Computed values

## Nb2VB2 in P4/mbm, #127
r2SCAN results
Nb 4d electron count per atom (filled states): 4.1
centroid of the occupied Nb 4d PDOS (E_F = 0): -2.65 eV
V 3d electron count per atom (filled states): 3.8
centroid of the occupied V 3d PDOS (E_F = 0): -1.54 eV
B 2p electron count per atom (filled states): 2.5
centroid of the occupied B 2p PDOS (E_F = 0): -3.33 eV

## La2NCl in R-3m
r2SCAN results
La 5d electron count per atom (filled states): 1.8
centroid of the occupied La 5d PDOS (E_F = 0): -2.54 eV
La 4f electron count per atom (filled states): 0.2
centroid of the occupied La 4f PDOS (E_F = 0): -2.45 eV
N 2p electron count per atom (filled states): 3.9
centroid of the occupied N 2p PDOS (E_F = 0): -3.50 eV

## V2NiGa in P4/mmm, #123
r2SCAN results
V 3d electron count per atom (filled states): 4.0
centroid of the occupied V 3d PDOS (E_F = 0): -1.66 eV
Ni 3d electron count per atom (filled states): 8.8
centroid of the occupied Ni 3d PDOS (E_F = 0): -2.04 eV
Ga 4s electron count per atom (filled states): 1.2
centroid of the occupied Ga 4s PDOS (E_F = 0): -7.34 eV

## Y2PdCuGa4 in Amm2
r2SCAN results
Ga 4s electron count per atom (filled states): 1.1
centroid of the occupied Ga 4s PDOS (E_F = 0): -6.82 eV
Ga 4p electron count per atom (filled states): 2.3
centroid of the occupied Ga 4p PDOS (E_F = 0): -3.03 eV

## NiPdBi2 in P-3m1
r2SCAN results
Bi 6p electron count per atom (filled states): 3.2
centroid of the occupied Bi 6p PDOS (E_F = 0): -3.40 eV

## Mg7Al10 in R-3m, #166
r2SCAN results
Al 3p electron count per atom (filled states): 2.7
centroid of the occupied Al 3p PDOS (E_F = 0): -3.54 eV

## SrNi2Si in P63/mmc, #194
r2SCAN results
Ni 3d electron count per atom (filled states): 9.0
centroid of the occupied Ni 3d PDOS (E_F = 0): -1.97 eV
Si 3p electron count per atom (filled states): 3.5
centroid of the occupied Si 3p PDOS (E_F = 0): -3.46 eV

## TaRhGa2 in P4/mmm, #123
r2SCAN results
Ga 4p electron count per atom (filled states): 2.1
centroid of the occupied Ga 4p PDOS (E_F = 0): -4.33 eV

## Ti2CoNiIr2Al2 in P-4m2, #115
r2SCAN results
Ir 5d electron count per atom (filled states): 8.1
centroid of the occupied Ir 5d PDOS (E_F = 0): -3.78 eV
Al 3p electron count per atom (filled states): 2.5
centroid of the occupied Al 3p PDOS (E_F = 0): -4.09 eV

## BaAuZn in C2/m, #12
r2SCAN results
Ba 5p electron count per atom (filled states): 6.0
centroid of the occupied Ba 5p PDOS (E_F = 0): -14.08 eV
Au 5d electron count per atom (filled states): 9.8
centroid of the occupied Au 5d PDOS (E_F = 0): -4.72 eV
Zn 3d electron count per atom (filled states): 10
centroid of the occupied Zn 3d PDOS (E_F = 0): -7.44 eV

## Mo4Co2C in Fd-3m, #227
r2SCAN results
Mo 4d electron count per atom (filled states): 5.2
centroid of the occupied Mo 4d PDOS (E_F = 0): -3.11 eV
Co 3d electron count per atom (filled states): 7.8
centroid of the occupied Co 3d PDOS (E_F = 0): -2.37 eV
C 2p electron count per atom (filled states): 3.2
centroid of the occupied C 2p PDOS (E_F = 0): -5.21 eV

## Rb2AgYCl6 in P21/c, #14
r2SCAN+rVV10 results
Rb 4p electron count per atom (filled states): 6.0
centre of gravity of the occupied Rb 4p states with respect to the top of the valence band: -9.40 eV
Ag 4d electron count per atom (filled states): 9.9
centre of gravity of the occupied Ag 4d states with respect to the top of the valence band: -1.41 eV
Y 4d electron count per atom (filled states): 1.7
Cl 3p electron count per atom (filled states): 5.6

## C38H30S2 in P-1, #2
r2SCAN+rVV10 results
C 2p electron count per atom (filled states): 3.1
H 1s electron count per atom (filled states): 0.7
centre of gravity of the occupied H 1s states with respect to the top of the valence band: -5.75 eV
S 3p electron count per atom (filled states): 3.9
centre of gravity of the occupied S 3p states with respect to the top of the valence band: -4.45 eV

## Ca2WN3 in P-1
r2SCAN results
W 5d electron count per atom (filled states): 3.9
centre of gravity of the occupied W 5d states with respect to the top of the valence band: -4.24 eV
N 2p electron count per atom (filled states): 4.4
centre of gravity of the occupied N 2p states with respect to the top of the valence band: -3.58 eV

## Cu2InAlSe2S2 in C2, #5
r2SCAN results
Cu 3d electron count per atom (filled states): 9.8
centre of gravity of the occupied Cu 3d states with respect to the top of the valence band: -1.59 eV
In 5s electron count per atom (filled states): 1.0
centre of gravity of the occupied In 5s states with respect to the top of the valence band: -6.87 eV
In 5p electron count per atom (filled states): 1.5
Al 3p electron count per atom (filled states): 1.6

## Sc2Pd4InSn in R-3m, #166
r2SCAN results
In 5p electron count per atom (filled states): 2.5
centroid of the occupied In 5p PDOS (E_F = 0): -3.01 eV
Sn 5s electron count per atom (filled states): 1.4
centroid of the occupied Sn 5s PDOS (E_F = 0): -8.20 eV
Sn 5p electron count per atom (filled states): 3.1
centroid of the occupied Sn 5p PDOS (E_F = 0): -3.42 eV